Within ωB97X-D3(BJ), the gas-phase protolysis Rh(C2H4)2(acac) + HBr → Rh(C2H4)2Br + Hacac (Hacac: acetylacetone (enol), acac: acetylacetonate) is found to have a distance between the newly bonded Rh and Br atoms in the first product of 2.40 Å, a MBO of the newly formed Rh–Br bond in product 1 of 0.84, a Hirshfeld atomic charge of rhodium in product 1 of 0.36 e, a new H–O bond length in the second product of 1.01 Å and a Mayer's bond order for the new hydrogen-oxygen bond in the second-listed product of 0.86.